tetragonal MnGe4S5 [I4]; r2SCAN (remark: not the ground state); calculated band gap 1.08 eV